[GGA-PBE] Ge2 Hf3 in No. 127, neutral interstitial boron (Bᵢ), 30-site supercell: displacement d_max of the most displaced host atom = 0.367 Å
[PET-OMAD-S (machine-learned potential)] ordered Sn₀.₅Ge₀.₅ in No. 51: mean atomic volume = 28.6 Å^3/atom
[GGA-PBE] TiMoSi4 in F222, (110) surface, 8.2 Å film: vacuum work function = 4.25 eV
[GGA-PBE] K2 Nb1 O6 Ta1 in No. 225: computed band gap = 1.88 eV; vs experiment: KTa0.5Nb0.5O3 (alloy): band gap 3.6 eV
[r²SCAN] Hf1 O8 Ti1 V2 in No. 1: mean density of states in a window of roughly ±0.4 eV centred on EF = 0.258 states/eV per atom, near-EF spin polarization = 99.82 %, highest spin magnetic moment among all atomic sites = 0.810 μ_B
[MACE-MPA-0+D3(BJ) (machine-learned potential)] Al1 In1 O3 in No. 12: ΘD (elastic) = 513.9 K
[SCAN] Bi2 Sb2 Se1 Te5, arsenic atom occupying a tellurium lattice site (As_Te) (next to 1 Bi and 2 Sb) in a sheet, 10% As doping: vacuum work function = 5.29 eV
[GGA-PBE] ordered Ge₀.₅Si₀.₅O₂(010) in No. 65, 12.3 Å slab: E_vac − E_CBM = 5.38 eV
[HSEsol] Ge1 Sb4 Sn1 Te8 in No. 12 (remark: doubtful: the step to a band edge, which was taken from another method's bands, may not hold here): computed Eg^dir = 0.285 eV
[HSE06@PBE] Mg1 Se3 Zn2 in No. 156, cadmium atom occupying a zinc lattice site (Cd_Zn) (site 2 of 2), site fraction 1/8: computed widest gap in the density of states around EF = 2.402 eV, computed HOMO-LUMO gap = 2.402 eV
[SCAN] CaCl2 in Fm-3m, (111) surface, 7.6 Å film: ionisation energy = 7.73 eV
[PET-MAD-S 1.6 (machine-learned potential)] Al2 P1 Sb1 Zr4 in No. 6: bulk modulus K = 115 GPa
[GGA-PBEsol] Hf1 N2 W1 in No. 187, chlorine atom occupying a nitrogen lattice site (Cl_N), site fraction 1/18: lattice constant a = 3.005 Å, unit-cell edge length c = 5.593 Å, mean dopant–neighbour distance over the 6 closest atoms = 2.494 Å, relative change in mean atomic volume = 2.995 %
[PET-OMat-S (machine-learned potential)] InAlSb2 in Pmm2, Zn substituting for In, 1 in 8 (remark: doubtful: it relaxed to a cell whose proportions differ from the given one's by over 8%): ΔE_sub = 0.12 eV
[r2SCAN+rVV10] S4 Ta1 W1 in No. 8: mean atomic volume = 18.7 Å^3/atom
[WC] wurtzite GaP (remark: doubtful: it includes the strain energy of another functional's geometry): formation energy from the elements = -0.38 eV/atom; vs experiment: GaP (cubic, F-43m): formation enthalpy -102.5 kJ/mol (298 K)
[GGA-PBEsol] Al2 Cd1 Sb4 Sn1 in No. 8: mean atomic volume = 31.7 Å^3/atom
[GGA-PBE] Ge1 Se1 Sn1 Te1(11-20) in No. 160, 10.6 Å slab: E_vac − E_CBM = 4.12 eV
[DFT-LDA] In4 Mg1 O8 Zn1 in No. 216: mean electronic dielectric constant ε∞ = 4.347, orientationally averaged refractive index in the long-wavelength limit = 2.085, birefringence (ne − no) = 0.000
[HSE06@PBE] O5 Ta2 in No. 65, at a (001) biaxial strain of -1%: computed widest gap in the density of states around EF = 3.992 eV, computed HOMO-LUMO gap = 3.992 eV; vs experiment: unstrained O5 Ta2 (phase not stated): band gap 4.2 eV (300 K)
[r2SCAN+D3(BJ)] Na2Li2TaNb3O12 in R3: formation energy from the elements = -2.81 eV/atom
[AM05] Mo1 Si6 W2 in No. 71: mean density of states in a window of roughly ±0.4 eV centred on EF = 0.132 states/eV per atom
[SevenNet-0 (machine-learned potential)] ordered Sn₁.₅Ge₁.₅N₄ in No. 146, sulfur atom occupying a nitrogen lattice site (S_N) (next to 3 Sn), site fraction 1/16: ΔE_sub = 0.80 eV
[GGA-PBEsol] As1 Cd1, (010)-oriented slab, around 8 angstroms thick, outermost arsenic swapped out for phosphorus: ⟨dNN⟩ = 2.453 Å, vertical distance between the top and bottom atoms = 5.238 Å, first-neighbor distance from a substitutional site to the film's host atoms = 2.358 Å
[r²SCAN] Ge1 O8 Si2 Sn1 in No. 5: mean atomic volume = 15.1 Å^3/atom
[r2SCAN+rVV10] Al1 Bi1 In1 Sb1 in No. 25: mean density of states in a window of roughly ±0.4 eV centred on EF = 0.236 states/eV per atom
[r²SCAN] ordered Sn₀.₂₅Si₀.₇₅O₂ in No. 65, neutral oxygen self-interstitial (Oᵢ), 24-atom supercell, referenced to the pure elements: ΔEf = 2.92 eV
[HSE06@PBE] ordered Hf₀.₅Zr₀.₅O₂(100) in No. 119, 6.0 Å slab: computed band gap = 5.60 eV
[r²SCAN] SnGe4C in P3m1: mean density of states in a window of roughly ±0.4 eV centred on EF = 0.160 states/eV per atom
[GGA-PBEsol] Al2NP in R3m, (11-20) surface, 6.9 Å film: E_vac − E_CBM = 4.01 eV
[WC] rhombohedral Sb(11-20) in No. 166, 8.8 Å slab (remark: doubtful): mean density of states in a window of roughly ±0.2 eV centred on EF = 0.211 states/eV per atom
[GGA-PBEsol] ordered Hf₁.₅Ti₀.₅N(010) in No. 38, 7.5 Å slab: vacuum work function = 3.63 eV